First-principles data

## La2PTe (R-3m, no. 166)
hybrid DFT (HSE06) results
elastic modulus C13: 50.55 GPa
elastic modulus C33: 103.6 GPa
elastic modulus C44: 54.64 GPa
ν_VRH: 0.258
longitudinal wave velocity of the polycrystalline aggregate: 4.475 km s⁻¹
S-wave velocity of the polycrystalline material: 2.556 km s⁻¹

## Ca2TiPtO6 (I4/m)
DFT (r2SCAN) results
ω_max(Γ) of the simulation cell: 820.8 1/cm